| crystal | space group | method | result |
|---|---|---|---|
| FeAu2CrS4 | P-3m1 | r2SCAN shifted to the HSE06 gap | n_o(589 nm) 3.67; refractive index along the c axis at 589 nm 3.90 |
| TaRhPd | Cmcm | r2SCAN meta-GGA | shear modulus 60.4 GPa; E 167 GPa; Poisson ratio (ν) 0.38; volumetric mass density 14 g/cm3; inverse volume compressibility 240 GPa; universal anisotropic index 5.0 |
| Y2Ni2Si2C | C2/m | r2SCAN meta-GGA | plasma frequency ω_p 3.73 eV; root-mean-square Fermi velocity 3.68 ×10⁵ m/s; ρλ 14.2 ×10⁻¹⁶ Ω m²; min. plasma freq. 2.86 eV; max. plasma freq. 4.54 eV; ρλ along the most favorable axis 10.7 ×10⁻¹⁶ Ω m² |
| GdS2Br2 | P-1 | r2SCAN+rVV10 | net magnetic moment μ 0.00 μB per atom |
| Na2NpGeTe4 | P2/m | r2SCAN+rVV10 | conduction-band density-of-states effective mass 11 m_e; effective density of states in the conduction band at 300 K 8.9e+20 cm^-3; spacing of the two lowest conduction bands in the spin channel of the CBM 0.00 eV; hole effective mass m_h* 0.70 m_e; density-of-states mass m_d* for holes 1.7 m_e; effective density of states at the valence band edge at 300 K 5.4e+19 cm^-3 |
| Ta3WIr4 | Pmmm | r2SCAN meta-GGA | bulk modulus 308 GPa |
| LaPd3Ga2 | P6/mmm | r2SCAN meta-GGA | La 5d projected DOS at the Fermi level (states/eV per La atom) 0.91; La 4f projected DOS at the Fermi level (states/eV per La atom) 0.072; Pd 4d projected DOS at the Fermi level (states/eV per Pd atom) 0.22; Ga 4s projected DOS at the Fermi level (states/eV per Ga atom) 0.044; Ga 4p projected DOS at the Fermi level (states/eV per Ga atom) 0.31 |
| NaLi4Pa3Se8 | R-3m | HSE06 hybrid DFT | calculated VBM–CBM gap 0.00 eV |
| SrPt3Au2 | P6/mmm | HSE06 hybrid DFT | calculated VBM–CBM gap 0.00 eV |
| Co2MnSn | P4/mmm | r2SCAN meta-GGA | elastic tensor component C11 280 GPa; elastic tensor component C12 65.0 GPa; elastic tensor component C13 116 GPa; elastic tensor component C33 211 GPa; elastic tensor component C44 126 GPa; elastic tensor component C66 67.1 GPa |
| Y2CBr2 | P-3m1 | HSE06 hybrid DFT | calculated VBM–CBM gap 1.54 eV |
| ZnFe2(SeO3)4 | Pc | HSE06 hybrid DFT | calculated VBM–CBM gap 3.48 eV |
| KCoMoCl6 | C2 | r2SCAN+U+rVV10 | m_h at 11° to [100] 2.5 m_e; hole effective mass along b 3.9 m_e; m* of holes at 11° from the normal to (001) 4.8 m_e |
| Ca7Mg | Fm-3m | r2SCAN meta-GGA | mean imaginary dielectric constant ε₂ due to interband transitions at wavelengths of 800 to 2500 nm 18 |
| PbV6O11 | C2/m | r2SCAN+U | Pb 6s projected DOS at the Fermi level (states/eV per Pb atom) 0.00; Pb 6p projected DOS at the Fermi level (states/eV per Pb atom) 0.006; V 3d projected DOS at the Fermi level (states/eV per V atom) 0.17; O 2p projected DOS at the Fermi level (states/eV per O atom) 0.026 |
| calcium niobium oxynitride | Pmc21 | r2SCAN meta-GGA | elastic tensor component C44 55.5 GPa; elastic tensor component C55 100 GPa; elastic tensor component C66 95.2 GPa |